Computed values

With HSE06 on r2SCAN geometries, we obtain for 3C-SiC (F-43m) with O on 6.25% of the Si sites (3.0×10²¹ cm⁻³) (periodic array of neutral dopants, at the undoped r2SCAN lattice, site symmetry mm2, no spin-orbit coupling) (remark: not checked against measurements) a net magnetisation per impurity atom of 2 Bohr magnetons, a spin magnetic moment at the O site of 0.12 Bohr magnetons and a mag. moment on the atoms bonded to O of 0.79 Bohr magnetons.
With HSE06 on r2SCAN geometries, we obtain for BP (F-43m) with O on 6.25% of the P sites (2.7×10²¹ cm⁻³) (periodic array of neutral dopants, at the undoped r2SCAN lattice, site symmetry 3m, no spin-orbit coupling) (remark: not checked against measurements) a net magnetisation per impurity atom of 1 Bohr magnetons, a spin magnetic moment at the O site of 0.04 Bohr magnetons and a mag. moment on the atoms bonded to O of 0.31 Bohr magnetons.
Calculations on N-site-doped GaN (P63mc, [Sn]/([Sn]+[N]) = 6.25%, N_Sn = 2.7×10²¹ cm⁻³) (periodic neutral impurities, r2SCAN lattice of the undoped host, spin-orbit coupling neglected) with r2SCAN meta-GGA (remark: not checked against measurements) yield a net magnetisation per impurity atom of 0.52 Bohr magnetons, a spin magnetic moment at the Sn site of 0.16 Bohr magnetons and a mag. moment on the atoms bonded to Sn of 0.09 Bohr magnetons.
Calculations on lead-doped InP (F-43m) with a dopant concentration of 6.1×10²⁰ atoms/cm³ (3.12% of the indium replaced) (periodically repeated neutral impurity, at the pure host's r2SCAN+rVV10 lattice constants, SOC not included) with r2SCAN meta-GGA (remark: not checked against measurements; its carriers are neither clearly free nor bound) yield a net magnetisation per impurity atom of 0.91 Bohr magnetons, a spin magnetic moment at the Pb site of 0.13 Bohr magnetons and a mag. moment on the atoms bonded to Pb of 0.40 Bohr magnetons.
Calculations on 4H-SiC (P63mc) with Zn on 6.25% of the Si sites (3.0×10²¹ cm⁻³) (periodic array of neutral dopants, site beside 4 C (hexagonal), at the undoped r2SCAN lattice, site symmetry 3m, no spin-orbit coupling) with r2SCAN meta-GGA (remark: not checked against measurements; another form is close in energy, and other methods may prefer it; its carriers are neither clearly free nor bound) yield a net magnetisation per impurity atom of 0.41 Bohr magnetons, a spin magnetic moment at the Zn site of 0.05 Bohr magnetons and a mag. moment on the atoms bonded to Zn of 0.20 Bohr magnetons.
Calculations on Ge-doped cubic BN (F-43m) with 1.56% of the N sites substituted (1.3×10²¹ cm⁻³) (neutral dopant in a 3m configuration, repeated periodically, cell clamped at the dopant-free r2SCAN lattice, SO coupling ignored) with LAK on r2SCAN geometries (remark: not checked against measurements; another form is close in energy, and other methods may prefer it) yield a net magnetisation per impurity atom of 1 Bohr magnetons, a spin magnetic moment at the Ge site of 0.33 Bohr magnetons and a mag. moment on the atoms bonded to Ge of 0.27 Bohr magnetons.
With LAK on r2SCAN geometries, we obtain for germanium-doped AlP (F-43m) with a dopant concentration of 7.6×10²⁰ atoms/cm³ (3.12% of the phosphorus replaced) (neutral dopant in a -43m configuration, repeated periodically, cell clamped at the dopant-free r2SCAN lattice, SO coupling ignored) (remark: not checked against measurements; another form is close in energy, and other methods may prefer it; its carriers are neither clearly free nor bound) a net magnetisation per impurity atom of 1 Bohr magnetons, a spin magnetic moment at the Ge site of 0.22 Bohr magnetons and a mag. moment on the atoms bonded to Ge of 0.07 Bohr magnetons.
With HSE06 on r2SCAN geometries, we obtain for Si-doped cubic BN (F-43m) with 3.12% of the N sites substituted (2.7×10²¹ cm⁻³) (neutral dopant in a 3m configuration, repeated periodically, cell clamped at the dopant-free r2SCAN lattice, SO coupling ignored) (remark: not checked against measurements; another form is close in energy, and other methods may prefer it) a net magnetisation per impurity atom of 1 Bohr magnetons, a spin magnetic moment at the Si site of 0.21 Bohr magnetons and a mag. moment on the atoms bonded to Si of 0.29 Bohr magnetons.
With HSE06 on r2SCAN+rVV10 geometries, we obtain for 2H-MoS2 (P63/mmc) substitutionally doped with iodine to 7.7×10²⁰ cm⁻³ (2.08% of the sulfur sites) (bulk layered host at its undoped r2SCAN+rVV10 lattice constants, regularly spaced neutral dopants, without spin-orbit effects) (remark: not checked against measurements; unreliable, as the coarse k-mesh may polarize the carriers falsely; its carriers are neither clearly free nor bound) a net magnetisation per impurity atom of 1 Bohr magnetons, a spin magnetic moment at the I site of 0.05 Bohr magnetons and a mag. moment on the atoms bonded to I of 0.83 Bohr magnetons.
Calculations on 2H-WS2 (P63/mmc) substitutionally doped with technetium to 7.7×10²⁰ cm⁻³ (4.17% of the tungsten sites) (bulk layered, fixed cell of the undoped crystal (r2SCAN+rVV10), periodic neutral dopants, C2v site, SOC excluded) with TASK on r2SCAN+rVV10 geometries (remark: not checked against measurements; another form is close in energy, and other methods may prefer it) yield a net magnetisation per impurity atom of 0.99 Bohr magnetons, a spin magnetic moment at the Tc site of 0.52 Bohr magnetons and a mag. moment on the atoms bonded to Tc of 0.08 Bohr magnetons.
With LAK on r2SCAN geometries, we obtain for tin-doped AlAs (F-43m) with a dopant concentration of 6.8×10²⁰ atoms/cm³ (3.12% of the aluminum replaced) (periodic neutral impurities, r2SCAN lattice of the undoped host, spin-orbit coupling neglected) (remark: not checked against measurements; its carriers are neither clearly free nor bound) a net magnetisation per impurity atom of 0.35 Bohr magnetons, a spin magnetic moment at the Sn site of 0.05 Bohr magnetons and a mag. moment on the atoms bonded to Sn of 0.07 Bohr magnetons.
Calculations on AlN (P63mc) with Se on 6.25% of the N sites (3.0×10²¹ cm⁻³) (periodic array of neutral dopants, at the undoped r2SCAN lattice, no spin-orbit coupling) with TASK on r2SCAN geometries (remark: not checked against measurements; the structure may be peculiar to so small a cell) yield a net magnetisation per impurity atom of 1 Bohr magnetons, a spin magnetic moment at the Se site of 0.00 Bohr magnetons and a mag. moment on the atoms bonded to Se of 0.26 Bohr magnetons.
Calculations on indium-doped CdTe (F-43m) with a dopant concentration of 4.5×10²⁰ atoms/cm³ (3.12% of the cadmium replaced) (periodically repeated neutral impurity, at the pure host's r2SCAN+rVV10 lattice constants, SOC not included) with TASK on r2SCAN geometries (remark: not checked against measurements; its carriers are neither clearly free nor bound) yield a net magnetisation per impurity atom of 0.97 Bohr magnetons, a spin magnetic moment at the In site of 0.17 Bohr magnetons and a mag. moment on the atoms bonded to In of 0.38 Bohr magnetons.
Calculations on InGaZnO4:Pb (R3m) at a doping concentration of 7.7×10²⁰ cm⁻³ (6.25% of In replaced) (non-SOC calculation, crystal with distinct Ga and Zn layers, ordered array of charge-neutral dopants, undoped lattice constants from r2SCAN) with r2SCAN meta-GGA (remark: not checked against measurements; its carriers are neither clearly free nor bound) yield a net magnetisation per impurity atom of 0.93 Bohr magnetons, a spin magnetic moment at the Pb site of 0.26 Bohr magnetons and a mag. moment on the atoms bonded to Pb of 0.54 Bohr magnetons.
Calculations on hexagonal MoSe2 (2H, P63/mmc) with 6.25% Sb occupancy of the Se site (2.0×10²¹ Sb atoms/cm³) (bulk layered host at its undoped r2SCAN+rVV10 lattice constants, regularly spaced neutral dopants, without spin-orbit effects) with r2SCAN on r2SCAN+rVV10 geometries (remark: not checked against measurements) yield a net magnetisation per impurity atom of 0.67 Bohr magnetons, a spin magnetic moment at the Sb site of 0.10 Bohr magnetons and a mag. moment on the atoms bonded to Sb of 0.26 Bohr magnetons.
Calculations on InAlP2 in the P-4m2 structure with 6.25% substitution of Al by Sn (6.8×10²⁰ cm⁻³) (ordered alloy, neutral dopants in a periodic supercell, undoped r2SCAN lattice parameters, without SOC) with LAK on r2SCAN geometries (remark: not checked against measurements) yield a net magnetisation per impurity atom of 1 Bohr magnetons, a spin magnetic moment at the Sn site of 0.17 Bohr magnetons and a mag. moment on the atoms bonded to Sn of 0.34 Bohr magnetons.